DFT results

PBEsol gives orthorhombic Au12InSb3 in Fmm2 a formation energy of 0.0 eV per atom. PET-OMat-S (machine-learned potential) gives BeNa2SiSe4 in I-4 a formation energy of -0.8 eV per atom.